Simulation summary

ordered Hg0.75Zn0.25Au2O4 in P-4m2 was studied in r2SCAN+rVV10, where its atomic volume equals 15 Å3/atom.
Within r2SCAN+rVV10, Cs2Sb3 in Fmmm is found to have a net magnetization of 0.0 μB/atom.
Al3BO6 in Pnma (temperature: 300, grain: 20) was studied in r²SCAN, where its phonon thermal conductivity along the c axis at room temperature from r2SCAN Boltzmann transport calculations equals 14.35 W/m-K.
beta-NaGaO2 (temperature: 300) was studied in HSE, where its highest principal lattice thermal conductivity at room temperature from the Peierls–Boltzmann equation with the HSE06 hybrid functional equals 10.76 W/m-K, its HSE06-BTE average κ_lat at room temperature with no isotope scattering equals 9.91 W/m-K, its fraction of the scattering of heat-carrying phonons arising from four-phonon (4ph) processes in an HSE06 Boltzmann transport calculation at room temperature equals 6.9 %, its phonon mean free path at which the normalized cumulative κL reaches 0.5 (BTE with HSE06, T = 300 K) equals 58.4 nm, its lattice thermal conductivity along the a axis at room temperature from the Boltzmann transport equation with HSE06 equals 8.65 W/m-K and its HSE06 phonon thermal conductivity in the b direction at room temperature from Boltzmann transport theory equals 10.76 W/m-K.